GaN [P42/mnm] / DFT-HSE06 (remark: doubtful: it includes the strain energy of another functional's geometry) / E_f -0.6 eV atom⁻¹; vs expt.: GaN (P63mc): formation enthalpy -160 kJ/mol